Compound & Symmetry & System & measured & Theory & Remark & Result \\
\hline
spiroffite-type Co2Te3O8 & - & - & - & r2SCAN & - & highest spin moment of any atom 2.680 μB \\
tetragonal Cs2NaBiI6 & I4/mmm & - & - & HSE06 & - & calculated band-gap energy 3.07 eV \\
trigonal GeSi3C4 & P3m1 & - & - & PBEsol & - & frequency of the lowest Γ-point optical mode (negative values denote imaginary frequencies) 145.2 cm-1 \\
tetragonal CaBi2Pb & P4/mmm & - & - & SevenNet-l3i5 (machine-learned potential) & - & volume per atom 31.3 A^3/atom \\
PbCdS2O6 & Pm & +3% uniaxial strain along [001], other dimensions held & - & LDA & - & total energy per atom referenced to zero strain 3.515 meV atom⁻¹; uniaxial normal stress (compression negative) 2.855 GPa \\
hexagonal SnSe & P6_3/mmc & - & - & r2SCAN & doubtful & D(E) averaged from about 0.2 eV below to about 0.2 eV above EF 0.147 states/eV per atom \\
hexagonal La2AlAs3 & P-6m2 & - & - & PBE & - & D(E) averaged from about 0.2 eV below to about 0.2 eV above EF 0.434 states/eV per atom \\
trigonal MgSnN2 & P3m1 & - & - & r2SCAN & - & crystal density 5.062 g cm⁻³; mean nearest-neighbor separation 2.046 Å; lattice parameter a 3.422 Å; unit cell dimension c 5.532 Å; mean distance between the Sn site and its first-shell neighbors 1.995 Å \\
cubic HfSiO4 & F-43m & -1% biaxial strain in the (111) plane & unstrained HfSiO4 (phase not stated): electronic permittivity 3.8 & PBE & - & average high-frequency dielectric constant 2.233 \\
trigonal ScInGa2O6 & P-3m1 & - & - & r2SCAN & - & calculated band-gap energy 2.77 eV \\
SiIn & I-4m2 & - & - & PBE & - & volume per atom 21.6 A^3/atom \\
orthorhombic W6Ir5Pt & Pmm2 & at 2.5 GPa & - & r2SCAN & - & volume per atom 14.9 A^3/atom \\